CuC4N2H4Cl2 in C2/m, calculated at 300 K
functional: r²SCAN+rVV10
κ_lat (a axis): 0.95 W m-1 K-1
lattice thermal conductivity along the b axis: 4.4 W m-1 K-1
c-axis phonon thermal conductivity kph: 1.7 W m-1 K-1

GeSi2O6 in C2/c, at 300 K
functional: r²SCAN
κ_lat (a axis): 7.3 W m-1 K-1
lattice thermal conductivity along the b axis: 4.1 W m-1 K-1
c-axis phonon thermal conductivity kph: 6.1 W m-1 K-1

YScGe2O7 in C2, calculated at 300 K
functional: r²SCAN
κ_lat (a axis): 3.6 W m-1 K-1
lattice thermal conductivity along the b axis: 2.5 W m-1 K-1
c-axis phonon thermal conductivity kph: 3.3 W m-1 K-1

TiTa(PO4)3 in R3c, calculated at 300 K
functional: r²SCAN
κph: 1.5 W m-1 K-1
lattice thermal conductivity without isotope scattering: 1.5 W m-1 K-1
κ_lat (grain size 100 nm): 1.5 W m-1 K-1
thermal diffusivity α (lattice only): 0.79 mm²/s
heat-capacity-weighted phonon–phonon linewidth in per cent of frequency: 3.8

yttrium carbodiimide (Y2(CN2)3) in R-3c, calculated at 300 K
functional: r²SCAN
κph: 4.9 W m-1 K-1
lattice thermal conductivity without isotope scattering: 4.9 W m-1 K-1
κ_lat (grain size 100 nm): 3.4 W m-1 K-1
thermal diffusivity α (lattice only): 2.9 mm²/s
heat-capacity-weighted phonon–phonon linewidth in per cent of frequency: 1.8

A-site-ordered perovskite CaCu3Mn4O12, calculated at 600 K
functional: r²SCAN+U
κph: 7.9 W m-1 K-1
κ_lat (grain size 100 nm): 5.7 W m-1 K-1
thermal diffusivity α (lattice only): 1.9 mm²/s

Sr2GaTaO6 in I4/m, at 300 K
functional: r²SCAN
κ_lat (a axis): 3.1 W m-1 K-1
lattice thermal conductivity along the b axis: 3.1 W m-1 K-1
c-axis phonon thermal conductivity kph: 4.0 W m-1 K-1

KBO2 in R-3c, at 300 K
functional: r²SCAN
κ_lat (a axis): 1.3 W m-1 K-1
lattice thermal conductivity along the b axis: 1.3 W m-1 K-1
c-axis phonon thermal conductivity kph: 0.98 W m-1 K-1

kieserite-type MnSeO4·H2O, calculated at 300 K
functional: r²SCAN+U
κ_lat (a axis): 2.9 W m-1 K-1
lattice thermal conductivity along the b axis: 2.4 W m-1 K-1
c-axis phonon thermal conductivity kph: 2.6 W m-1 K-1

Ga2Al2As2O9 in Pbam, calculated at 300 K
functional: r²SCAN
κ_lat (a axis): 5.9 W m-1 K-1
lattice thermal conductivity along the b axis: 6.5 W m-1 K-1

Nd2Co(SO4)2(TeO3)2 in P-1, calculated at 300 K
functional: r²SCAN+U
κ_lat (a axis): 2.8 W m-1 K-1
lattice thermal conductivity along the b axis: 1.7 W m-1 K-1
c-axis phonon thermal conductivity kph: 1.7 W m-1 K-1

CdZr4(PO4)6 in R-3, calculated at 300 K
functional: r²SCAN
κph: 1.5 W m-1 K-1
lattice thermal conductivity without isotope scattering: 1.5 W m-1 K-1
heat-capacity-weighted phonon–phonon linewidth in per cent of frequency: 3.2